BaMoSbO6 [P312], neutral O interstitial, 27-atom cell | DFT-r2SCAN | maximum host-atom displacement 0.876 Å
RhMg2Sr [No. 160], neutral antisite rhodium on the magnesium sublattice (RhMg) (site 2 of 2), 32-atom simulation cell, with respect to the elemental phases | r2SCAN-L (remark: doubtful: it includes the strain energy of another functional's geometry) | formation enthalpy 0.33 eV
Hg11InCa20 [No. 35] | DFT-r2SCAN | mean density of states in a window of roughly ±0.4 eV centred on E_F 0.822 states/eV per atom
Zn4CdSe2Te3 [No. 160] | HISS | calculated energy gap 1.43 eV
(010)-oriented ScYSb2 surface [No. 59], d_slab = 12.0 Å | r2SCAN+rVV10 | WF 4.18 eV
AuRb4Br3 [No. 65], neutral native bromine interstitial (Br_i), 32-atom simulation cell, with respect to the elemental phases | DFT-PBEsol | formation enthalpy -1.46 eV
Ga2Rh2Y, (100) surface slab, thickness ≈ 8 Å, indices referred to the ordered cell, Zn substituted for the outermost Ga | DFT-HSE06 | mean density of states in a window of roughly ±0.2 eV centred on E_F 0.355 states/eV per atom
PtSn3S3Se5 [No. 156], bismuth substitutional on platinum (BiPt), 1 of 4 replaced | DD-PBE0 | calculated energy separation between the highest filled and lowest empty states 0.000 eV
Nb2PtSe6 [No. 12], 2D sheet, layer number N = 1 | rVV10 | mean density of states in a window of roughly ±0.2 eV centred on E_F 0.203 states/eV per atom
(010)-oriented AuLaS2 surface [No. 12], d_slab = 11.5 Å | PBEsol+D3(BJ) | IP 4.81 eV
chalcopyrite ZnGeSb2 [I-42d], neutral Zn vacancy, 32-atom cell, from the pure elements | DFT (LDA) | formation enthalpy 1.12 eV
Sn7Fe3 [No. 229] | SCAN+rVV10 | calculated energy separation between the highest filled and lowest empty states 0.000 eV